RuNiBi2 [P-3m1]; vdW-DF-C09; Debye temperature from elastic constants: 232.8 K
AgCuAl₂S₄ [I4̄, #82]; GGA-PBE; Debye temperature from elastic constants: 335.7 K
SnSiO4 [P-421m], on the lattice of SnGeO4; GGA-PBEsol; Debye temperature from elastic constants: 645.5 K
RbV₂O₅ [Pmmn, #59]; GGA-PBEsol; Debye temperature from elastic constants: 358.7 K
Mg2SnGeO6 [R3]; GGA-PBE; Debye temperature from elastic constants: 640.5 K
In3GaSb4 [Cm]; GGA-PBEsol (remark: doubtful); Debye temperature from elastic constants: 196.3 K
Ni [Fm3̄m, #225]; GGA-PBEsol; Debye temperature from elastic constants: 521.0 K; vs experimental value: Debye temperature 375 K (fcc, mean value)
Ge₃C [P4̄m2, #115]; GGA-PBE; Debye temperature from elastic constants: 430.3 K
HfSi₂ [Fddd, #70]; AM05; Debye temperature from elastic constants: 486.6 K
2H-GaP; GGA-PBEsol; Debye temperature from elastic constants: 430.8 K; vs experimental value: GaP (F-43m): Debye temperature 446 K (300 K)
B2 AuMn [Pm-3m]; GGA-PBE (remark: not the ground state); Debye temperature from elastic constants: 222.9 K
LaZn [Pm3̄m, #221], with the lattice vectors of YZn; GGA-PBE; Debye temperature from elastic constants: 235.8 K